DFT results

| formula | system | theory | remark | result |
|---|---|---|---|---|
| cleavage of SiCl₂N(C(CH₃)(NCH(CH₃)₂))(CH(CH₃)₂)* into N,N'-diisopropylacetamidinate (iPr-amd*) and SiCl₂* on Ni/Si-terminated NiSi(010) in the b < a < c setting | iPr-amd: N,N'-diisopropylacetamidinate | r2SCAN+rVV10//rev-vdW-DF2 | the same calculation in rev-vdW-DF2 missed its lab check; the surface itself rearranges | transition-state energy relative to the adsorbed reactant 0.64 eV |
| wurtzite AlN with Sr on 12.5% of the cation sites and Hf on 12.5% of the cation sites | stress-free, one quasi-random Al36Sr6Hf6N48 cell, uniform polarization reversal through the layered hexagonal structure | HSE06 on r2SCAN+rVV10 geometries | not checked against measurements | energy barrier for polarization reversal 233.2 meV per formula unit |
| O vacancy near the interface of SiO₂ on polar GaN surfaces | 1.1 Å into the amorphous SiO2 from interface 2, the N face, (000-1), of GaN against SiO2, total charge 0, reaction: Si-Si + HF → Si-F + H-Si | HISS | one path at one site in one model; more than one step, with one saddle converged; not checked against measurements | forward energy barrier 2.13 eV; reverse barrier 2.12 eV |
| amorphous ternary oxide containing indium and gallium in a mole ratio of 2 to 1 | O atom (neighbours Ga at 1.79 Å (which has 4 O), In at 2.04 Å (5 O), In at 2.27 Å (4 O); 3.27 Å from the defect) at an O vacancy (charge 0; the missing O was bonded to 2 In and 1 Ga; nearest metals In at 1.7 Å, In at 1.9 Å, Ga at 2.0 Å, In at 3.6 Å and In at 3.8 Å), broadened by 1 eV, energy scale aligned to the experimental peak of ZnO | LAK with a full core hole on r2SCAN geometries | not checked against measurements; a learned potential made the glass | cross section at the 1st of 3 maxima in the O K-edge NEXAFS spectrum 0.84 Mb; absolute height of the 2nd of 3 peaks in the oxygen K-edge absorption spectrum 0.84 Mb; O K-edge XANES peak cross-section (peak 3 of 3) 0.39 Mb |